First-principles data

MnRuO4 (I4_1md)
functional: DFT-HSE06
computed band gap: 1.21 eV

SbAsS3 (Pnma)
functional: HSE06+D3
computed band gap: 1.27 eV
lab value: SbAsS3 (amorphous): optical gap 1.93 eV (film, 298 K, indirect allowed Tauc fit, as-prepared, optical transmission)

GeAs2Se5 (P1)
functional: r²SCAN+rVV10
computed band gap: 0.72 eV

K2NiO3 (C2/c)
functional: DFT-r2SCAN
computed band gap: 0.93 eV